{"formula": "ordered Hf0.5Zr0.5O2", "sg": "Pc", "case": "complex formed by O-site F and Zr-site Al, chemically ordered alloy, most stable configuration at every charge state", "xc": "DFT-HSE06", "remark": "not checked against measurements", "ε(-1/-2) − Ev [eV]": 5.49, "linear pressure coefficient of ε(-1/-2) − E_VBM [meV/GPa]": 16, "d(EC − ET)/dp, -1/-2 level [meV/GPa]": -5}
{"formula": "wurtzite CdS", "sg": "P6_3mc", "case": "interstitial K atom", "xc": "DD-RSH-CAM + a hydrogenic model with r²SCAN's band mass", "remark": "a lower state may be missing; this method missed its lab check", "ε(+1/0) − Ev [eV]": 2.78, "Ec − ε(+1/0) [eV]": 0.03}
{"formula": "cristobalite-like GeSe2", "sg": "I-42d", "case": "Pt on Ge's site", "xc": "DFT-HSE06", "remark": "spin-orbit coupling matters here, and is left out; less sure for a partly filled d or f shell; the host's gap may be too narrow", "ε(-1/-2) − Ev [eV]": 1.72, "Ec − ε(-1/-2) [eV]": 0.72}
{"formula": "interstitial In in amorphous Zr2Al2O7", "case": "ground-state site in each structural model, averaged over models", "xc": "r²SCAN+rVV10 on r²SCAN geometries", "remark": "not checked against measurements; a learned potential made the glass", "ε(+3/+1) − Ev [eV]": 2.48}
{"formula": "C", "sg": "Fd-3m", "case": "Al on C's site next to interstitial C, in its lowest form at each charge", "xc": "DFT-HSE06", "remark": "the spin is unsure", "ε(0/-1) − Ev [eV]": 2.53, "linear pressure coefficient of ε(0/-1) − E_VBM [meV/GPa]": 10, "d(EC − ET)/dp, 0/-1 level [meV/GPa]": -4}
{"formula": "2H-MoTe2", "case": "Mo-site Pb", "xc": "DFT-HSE06", "remark": "spin-orbit coupling matters here, and is left out; a charge may not be stable", "ε(-1/-2) − Ev [eV]": 1.13, "Ec − ε(-1/-2) [eV]": 0.07}
{"formula": "antimony atom replacing bismuth in a free-standing BiOCl monolayer", "xc": "dielectric-dependent range-separated hybrid r²SCAN", "remark": "such values missed their lab check", "ε(+2/0) − Ev [eV]": 1.67, "Ec − ε(+2/0) [eV]": 3.26, "vacuum-referenced (+2/0) charge transition level [eV]": -7.13}
{"formula": "zinc-blende ZnSe", "sg": "F-43m", "case": "interstitial K", "xc": "DD-RSH-CAM + a hydrogenic model with r²SCAN's band mass", "remark": "a lower state may be missing; this method missed its lab check", "ε(+1/0) − Ev [eV]": 3.06, "Ec − ε(+1/0) [eV]": 0.02}
{"formula": "ZrSiO4", "sg": "I4_1/amd", "case": "Si-site Mg", "xc": "r²SCAN with HSE06 band edges", "remark": "the host's gap may be too narrow; the carriers probably lie mostly on the host's atoms", "ε(+2/+1) − Ev [eV]": 1.07, "Ec − ε(+2/+1) [eV]": 5.38}
{"formula": "an extra Rh atom in densified amorphous SiO2", "case": "mean over cells' lowest sites", "xc": "PBEsol on r²SCAN geometries", "remark": "not checked against measurements; the glass is a bond-switching model", "ε(+2/+1) − Ev [eV]": 1.12, "ε(+1/0) − Ev [eV]": 2.60, "ε(0/-1) − Ev [eV]": 3.73}
{"formula": "interstitial Ru in amorphous WO3", "case": "ground-state site in each structural model, averaged over models", "xc": "HSE06 on r²SCAN geometries", "remark": "not checked against measurements; a learned potential made the glass; charge or spin leaves the guest in some cells; an electronic state is unsure; this method may prefer other sites; inside a band", "ε(+1/0) − Ev [eV]": 3.93}
{"formula": "GaSb", "case": "complex formed by an interstitial H atom and a Sb-site vacancy, charge-state-specific ground-state geometry", "xc": "DD-r²SCAN", "remark": "not checked against measurements", "ε(+2/0) − Ev [eV]": 0.14, "linear pressure coefficient of ε(+2/0) − E_VBM [meV/GPa]": -105, "d(EC − ET)/dp, +2/0 level [meV/GPa]": 250}
{"formula": "amorphous indium gallium oxide (In:Ga = 1:1 in atomic ratio) with interstitial oxygen", "case": "at a site where it relaxes in charge state 0 to a peroxide ion, with O–In bonds of 2.26, 2.31 and 2.41 Å on one O and 2.16 and 2.30 Å on the other", "xc": "DFT-r2SCAN", "remark": "a learned potential made the glass; not checked against measurements, and a related check on crystals missed; one site in one model", "ε(0/-2) − Ev [eV]": 0.49}
{"formula": "rhombohedral BaTiO3", "case": "interstitial Mo atom", "xc": "r²SCAN with HSE06 band edges", "remark": "a lower state may be missing; less sure for a partly filled d or f shell; the host's gap is unsure", "ε(+2/+1) − Ev [eV]": 2.98, "Ec − ε(+2/+1) [eV]": 0.98, "ε(+1/0) − Ev [eV]": 3.73, "Ec − ε(+1/0) [eV]": 0.23}
{"formula": "wurtzite BeO", "case": "Be-site W", "xc": "G₀W₀@r²SCAN + r²SCAN relaxation energies", "remark": "spin-orbit coupling matters here, and is left out; less sure for a partly filled d or f shell; an unsure finite-size correction; the host's gap may be too narrow; not converged with the cell's size; not checked against measurements", "ε(+4/+3) − Ev [eV]": 1.81, "ε(-2/-3) − Ev [eV]": 9.32, "ε(-3/-4) − Ev [eV]": 9.75}
{"formula": "beta-Ga2O3", "case": "complex formed by Ga-site Ti and Ga-site Li, charge-state-specific ground-state geometry", "xc": "DFT-HSE06", "remark": "not checked against measurements", "ε(+1/0) − Ev [eV]": 1.02, "linear pressure coefficient of ε(+1/0) − E_VBM [meV/GPa]": -11, "d(EC − ET)/dp, +1/0 level [meV/GPa]": 58}
{"formula": "InGaZnO4", "sg": "P2/m", "case": "Ga on Zn's site next to Zn on Ga's site, with its cations ordered, net spin 1 μB at charge +1 and 0 μB at charge 0, in a metastable form at charge 0", "xc": "DFT-HSE06", "ε(+1/0) − Ev [eV]": 0.28, "Ec − ε(+1/0) [eV]": 2.73}
{"formula": "ordered In0.25Al0.75As", "sg": "P-43m", "case": "Al-site Ni, chemically ordered alloy", "xc": "r²SCAN with HSE06 band edges", "remark": "less sure for a partly filled d or f shell; this method missed its lab check", "ε(0/-1) − Ev [eV]": 0.64, "Ec − ε(0/-1) [eV]": 1.51, "ε(-1/-2) − Ev [eV]": 1.80, "Ec − ε(-1/-2) [eV]": 0.35}
{"formula": "BiSbTe3", "sg": "P2/m", "case": "interstitial Ta, an ordered alloy", "xc": "DD-RSH-CAM", "remark": "an unsure finite-size correction; a lower state may be missing; spin-orbit coupling matters here, and is left out; less sure for a partly filled d or f shell; a charge may not be stable; this method missed its lab check", "ε(+5/+3) − Ev [eV]": 0.02, "Ec − ε(+5/+3) [eV]": 0.45, "ε(+3/+2) − Ev [eV]": 0.26, "Ec − ε(+3/+2) [eV]": 0.21, "ε(+2/+1) − Ev [eV]": 0.30, "Ec − ε(+2/+1) [eV]": 0.18}
{"formula": "MgZn3Se4", "sg": "P-43m", "case": "interstitial C, an ordered alloy", "xc": "G₀W₀@r²SCAN + r²SCAN relaxation energies", "remark": "a lower state may be missing; the host's gap may be too narrow; not converged with the cell's size; not checked against measurements", "ε(+2/+1) − Ev [eV]": 0.86}
{"formula": "rutile GeO2", "sg": "P4_2/mnm", "case": "Ge-site Zn, spin state with total moment 1 μB for defect charge -1 and 0 μB for defect charge -2", "xc": "DFT-HSE06", "ε(-1/-2) − Ev [eV]": 0.99, "Ec − ε(-1/-2) [eV]": 2.78}
{"formula": "Ga3AlP4", "sg": "P-43m", "case": "Sn on Al's site, an ordered alloy", "xc": "DD-RSH-CAM + a hydrogenic model with r²SCAN's band mass", "remark": "this method missed its lab check", "ε(+1/0) − Ev [eV]": 2.33, "Ec − ε(+1/0) [eV]": 0.04}
{"formula": "tetragonal rutile SnO2", "case": "O-site N, spin state with total moment 2 μB for defect charge +3 and 1 μB for defect charge +2", "xc": "DFT-HSE06", "remark": "it has rearranged away from the named sites; one charge is never the lowest (negative U)", "ε(+3/+2) − Ev [eV]": 0.75, "Ec − ε(+3/+2) [eV]": 2.11}
{"formula": "monoclinic HfO2", "sg": "P21/c", "case": "La on Hf's site next to W on Hf's site, in its lowest form at each charge", "xc": "DFT-HSE06", "remark": "not checked against measurements", "ε(0/-1) − Ev [eV]": 3.73, "linear pressure coefficient of ε(0/-1) − E_VBM [meV/GPa]": 19, "d(EC − ET)/dp, 0/-1 level [meV/GPa]": -19}